DFT results

compound	symmetry	system	theory	remark	result
Cd5Mg2Te7	R3m	-0.8% uniaxial strain along [0001]	r²SCAN	-	a 4.632 Å; unit cell dimension c 78.43 Å; density ρ 5.142 g/cm³; mean distance to the closest neighbouring atom 2.815 Å; distance from cadmium to the closest atom in its first coordination shell 2.830 Å; largest Cd–ligand distance in the first coordination shell 2.839 Å
KScS<sub>2</sub>	C2, monoclinic	on the lattice of KAlS2	r²SCAN	-	mean distance to the closest neighbouring atom 2.545 Å; average nearest-neighbor distance at the 4-coordinate Sc site 2.399 Å
hexagonal La2O3	P-3m1	+3% shear strain between [1-100] and [0001]	r²SCAN	-	elastic strain energy 2.993 meV/atom; σ<sub>shear</sub> 1.951 GPa
Hf<sub>4</sub>PtPd	P4/mmm, tetragonal	+1.5% biaxial strain in the (001) plane	r²SCAN	-	strain along the (001) plane normal -1.954 %
C<sub>4</sub>H<sub>3</sub>N<sub>3</sub>	Pc, monoclinic	at 3 GPa	rVV10	-	min. optical phonon freq. at Γ (imag. as negative) 78.58 cm-1
Nb<sub>3</sub>TiSi<sub>2</sub>Sn<sub>2</sub>	P3m1, trigonal	-	GGA-PBEsol	-	single-crystal elastic constant C33 192.4 GPa; single-crystal elastic constant C44 130.3 GPa; polycrystalline Poisson's ratio ν (Hill average) 0.294; longitudinal wave velocity of the polycrystalline aggregate 5.585 km s⁻¹; speed of sound (shear waves, polycrystal) 3.017 km s⁻¹; Debye temperature from elastic constants 378.5 K
TeSe<sub>3</sub>O	P1, triclinic	+3% uniaxial strain along [010]	mTASK	-	directionally averaged hole effective mass (harmonic mean) 0.827 m_e
Mo<sub>4</sub>N<sub>3</sub>	I4/mmm, tetragonal	-	HSE	-	mean density of states in a window of roughly ±0.2 eV centred on E<sub>F</sub> 0.699 states/eV per atom
Au<sub>5</sub>Zn<sub>4</sub>Ge	P4/mmm, tetragonal	at 4 GPa	mBEEF	-	calculated bandgap 0.00 eV
YScCO	P6<sub>3</sub>mc, hexagonal	-	LDA	-	calculated direct band gap 1.228 eV
FeNi<sub>9</sub>Cu<sub>2</sub>	P4/mmm, tetragonal	+2.4% uniaxial strain along [001]	PET-OMat-S (machine-learned potential)	-	elastic strain energy 2.719 meV/atom; applied uniaxial stress (σ > 0 for tension) 3.392 GPa
Y<sub>2</sub>ZrIr<sub>3</sub>	P4/mmm, tetragonal	+1% biaxial strain in the (001) plane	LAK	doubtful	mean density of states in a window of roughly ±0.2 eV centred on E<sub>F</sub> 0.502 states/eV per atom